Computed values

FSeTe (P-1, triclinic), two-dimensional crystal, 1L by HSE06+D3(BJ) -> cleavage energy 0.48 J/m2
CuMo2Ni2Pt6W (Cmmm, orthorhombic) by DFT (r2SCAN) -> volume 14.2 Å³/atom
CdLaMg5Y (P4/mmm, tetragonal) by vdW-DF-cx (remark: doubtful: it includes the strain energy of another functional's geometry) -> energy of mixing from LaYCd6 and LaYMg6 in the P4/mmm structure 11.82 meV/atom
Ag5O6Pb2 (P-31m, trigonal), neutral point defect V_{Ag} (3-fold site), periodic cell with 26 atoms by DFT (r2SCAN) -> density of states within about 0.4 eV of the Fermi level 0.072 states/eV per atom